First-principles data

With r²SCAN, we obtain for a substitutional cobalt impurity at the platinum site (Co_Pt) (site 5 of 5) in Pt7Cu5 [Pmm2] (doped with 4.76% cobalt) (remark: doubtful) a total spin magnetic moment of the cell of 2.975 μB.
With r²SCAN, we obtain for a neutral vacant oxygen site (Va_O) in MnPbTeO6 [P312] (27 atoms per supercell) (remark: not the ground state) a total spin magnetic moment of the cell of 9 μB and a highest spin magnetic moment among all atomic sites of 2.660 μB.
With r²SCAN, we obtain for a substitutional indium impurity at the vanadium site (In_V) in Fr2VBr6 [Fm-3m] (on 1 of 4 sublattice sites) a total spin magnetic moment of the cell of 2.01 μB and a highest spin magnetic moment among all atomic sites of 0.842 μB.
With GGA-PBEsol, we obtain for a substitutional silicon impurity at the magnesium site (Si_Mg) in wolframite-type magnesium molybdate [P2/c] (doped with 12.5% silicon) a total spin magnetic moment of the cell of 2 μB and a highest spin magnetic moment among all atomic sites of 0.254 μB.
With r²SCAN, we obtain for Ga substituting for Zn in K4ZnSb2 [R-3m] (1 in 4) a total spin magnetic moment of the cell of 0.926 μB and a highest spin magnetic moment among all atomic sites of 0.128 μB.
With r2SCAN+D3(BJ), we obtain for a neutral Cl vacancy in a sheet of Cu2MoCl6 (36-atom cell) a total spin magnetic moment of the cell of 9 μB and a highest spin magnetic moment among all atomic sites of 1.962 μB.
With r²SCAN, we obtain for a neutral N vacancy (4-fold site) in BaTiN2 [P4/nmm] (32-atom cell) (remark: doubtful) a total spin magnetic moment of the cell of 0.111 μB and a highest spin magnetic moment among all atomic sites of 0.012 μB.
With mBJ, we obtain for a substitutional carbon impurity at the oxygen site (C_O) (site 3 of 4) in monoclinic lanthanum orthotantalate [P2_1/c] (doped with 6.25% carbon) a total spin magnetic moment of the cell of 2 μB and a highest spin magnetic moment among all atomic sites of 0.770 μB.
With DFT-LDA, we obtain for a substitutional arsenic impurity at the oxygen site (As_O) in LaGaOS2 [Pbcm] (on 1 of 8 sublattice sites) a total spin magnetic moment of the cell of 1 μB and a highest spin magnetic moment among all atomic sites of 0.478 μB.
Calculations on a neutral vacant arsenic site (Va_As) (site 1 of 6) in InAl3PAs3 [Pm] (32 atoms per supercell) with GGA-PBEsol (remark: doubtful) yield a total spin magnetic moment of the cell of 0.184 μB and a highest spin magnetic moment among all atomic sites of 0.020 μB.
Calculations on a substitutional bromine impurity at the oxygen site (Br_O) in C-type scandium sesquioxide (on 1 of 24 sublattice sites) with r2SCAN+D3(BJ)-ATM yield a total spin magnetic moment of the cell of 1 μB and a highest spin magnetic moment among all atomic sites of 0.160 μB.
Calculations on a substitutional gold impurity at the zinc site (Au_Zn) (site 2 of 4) in HgZn2SeTe2 [P3m1] (on 1 of 12 sublattice sites) with GGA-PBEsol (remark: doubtful) yield a total spin magnetic moment of the cell of 0.169 μB and a highest spin magnetic moment among all atomic sites of 0.012 μB.